trigonal CeAl2Ge2 (space group P-3m1), neutral cerium vacancy defect, 30-atom host supercell
functional: GGA-PBEsol
remark: doubtful
electronic density of states near the Fermi level (within about 0.4 eV): 1.552 states/eV per atom
spin polarisation in the vicinity of the Fermi level: 34.01 %
cell spin magnetic moment: 2.484 μB
maximum site-projected spin moment: 0.702 μB